First-principles data

Calculations on α-cristobalite germanium dioxide (+0.8% biaxial strain in the (100) plane) with r2SCAN meta-GGA yield an electron band mass of 0.45 m0.
With rVV10, we obtain for carbon dioxide-III (space group Cmce, #64) (at 4 GPa) an electron band mass of 1.31 m0.
With r²SCAN+rVV10, we obtain for ordered Ge0.75Si0.25C (space group P-6m2, #187) (-1% uniaxial strain along [11-20]) an electron band mass of 0.37 m0.
Calculations on TlNiAlF6 (space group P312, #149) (+1.2% biaxial strain in the (0001) plane) with HSE06 hybrid DFT yield an electron band mass of 4.43 m0.
With DFT (PBEsol), we obtain for CdPb4S4Se (space group R3m, #160) (+0.75% uniaxial strain along [11-20]) an electron band mass of 0.14 m0.
Calculations on BaMnWO6 (space group P312, #149) with BEEF-vdW (remark: doubtful) yield an electron band mass of 2.82 m0.
Calculations on Li2KICl2 (space group I-42m, #121) (on the lattice of Li2TlICl2) with DFT (PBEsol) yield an electron band mass of 0.42 m0.
With r2SCAN meta-GGA, we obtain for ScBiO3 (space group Cc, #9) an electron band mass of 0.51 m0.
With DFT (PBEsol), we obtain for Rb2ZnPo2 (space group Ibam) an electron band mass of 0.14 m0.
Calculations on NbSeSH (space group R3m, #160) with TM yield an electron band mass of 0.67 m0.
With r2SCAN meta-GGA, we obtain for HfZrSn2S8 (space group C2/m) (-1.2% biaxial strain in the (001) plane) an electron band mass of 0.45 m0.
Calculations on wurtz-stannite AgCd2GaS4 (-3.6% uniaxial strain along [001]) with PBEsol+D3(BJ) yield an electron band mass of 0.14 m0.
Calculations on Pb2GeI6 (space group R-3m) with rVV10 yield an electron band mass of 0.37 m0.
With HSE06 hybrid DFT, we obtain for Na2H2Te (space group C2/c, #15) (remark: doubtful) an electron band mass of 0.33 m0.
Calculations on CsNaZnS2 (space group C2/c, #15) with DFT (PBEsol) yield an electron band mass of 0.25 m0.
With r2SCAN meta-GGA, we obtain for In2ZrBr2I4 (space group C2/m) an electron band mass of 1.17 m0.